First-principles data

We ran r²SCAN+rVV10 on C7H3Cl2NO4 (P-1) and found that its bulk over shear modulus is 2.16, its longitudinal sound speed is 3.57 km/s, its transverse sound speed is 1.91 km/s, its mean sound speed is 2.13 km/s, its Debye temperature is 275 K and its minimum lattice thermal conductivity is 0.77 W/(m K).
When SmYO2(O2) (Cm) is calculated with DFT-r2SCAN, the formation energy is -3.19 eV per atom.
We ran DFT-r2SCAN on NaOs(PO4)2 (C2/m) and found that its electron mass (along a) is 5.6 m_e and its electron mass (along b) is 12 m_e.
When SrTe (strontium monotelluride) (P6_3/mmc) is calculated with r²SCAN+rVV10 shifted to the HSE06 gap, the onset of direct absorption at 1 per μm is 3.21 eV, the calculated onset above band gap is 0.62 eV, the onset of direct absorption at 10 per μm is 3.40 eV, the direct absorption at 589 nm is 0.00 per μm and the efficiency of an ideal solar cell 0.5 μm thick by direct absorption is 2.8 %.
We ran DFT-r2SCAN on BiCuO2 (Immm) and found that its electron density of states mass is 0.63 m_e, its effective density of conduction states at 300 K is 1.3e+19 per cm³, its distance to the next conduction band is 1.77 eV, its hole mass is 1.5 m_e, its hole density of states mass is 3.4 m_e and its effective density of valence states at 300 K is 1.6e+20 per cm³.
We ran r²SCAN+rVV10 on Cs2BrF (P4/nmm) and found that its volume is 37.3 Å³ per atom.
We ran r²SCAN + spin-orbit coupling on MgRh2SnO6 (R3) and found that its valence spin splitting is 75 meV, its conduction spin splitting is 5 meV and its conduction spin splitting coefficient α is 0.13 eV Å.
When LaMg5 (P6/mmm) is calculated with DFT-r2SCAN, the field gradient Vzz (La) is -1.84 ×10²¹ V/m², the field gradient's asymmetry (La) is 0.00, the quadrupole coupling size (La) is 9.16 MHz and the highest NQR line (La) is 1.96 MHz.
When Sr3MgP (Pm-3m) is calculated with r²SCAN+rVV10, the nearest neighbours (Sr–P) is 2.95 Å and the nearest neighbours (Sr–Mg) is 4.17 Å.
We ran r²SCAN+U on CuFe3(PO4)4 (Pm) and found that its mean Bader basin volume (Cu) is 9.7 Å³, its mean Bader basin volume (Fe) is 8.0 Å³, its mean Bader basin volume (P) is 2.8 Å³ and its mean Bader basin volume (O) is 14.7 Å³.
When the 121Sb Mössbauer spectrum of Au8SnSb6 (P-1) is calculated with DFT-r2SCAN, the mean isomer shift against InSb is -1.70 mm/s.
When TiTa2Cr (P4/mmm) is calculated with DFT-r2SCAN, the states at the Fermi level per eV per atom of its element (Ti 3d) is 1.48, the states at the Fermi level per eV per atom of its element (Ta 5d) is 0.84 and the states at the Fermi level per eV per atom of its element (Cr 3d) is 1.13.